First-principles data

Compound & Case & Method & Remark & Calculated Eg (slab, before recoil) [eV] \\
\hline
dimerized Si(100) (2×1) with a single H chemisorbed on every dimer atom & recoil ejection of H from the surface, kick 25° from the outward normal at a random open azimuth to the H atom, which has 1 H-Si bond to the surface and is outermost, 1.18 nm² cell at 0 K & DFT-r2SCAN & on a coarse k-mesh that may miss the band edges & 1.72 \\
α-cristobalite SiO2(101) with 2.4 OSiMe3 and 2.4 OH per nm² & recoil ejection of CH3 from the surface, CH3 with 1 C-Si bond to the surface given a translational kick straight out along the normal, its C starting 1.00 Å under the highest atom, in a 1.63 nm² cell at 0 K & DFT-r2SCAN & on a coarse k-mesh that may miss the band edges & 6.01 \\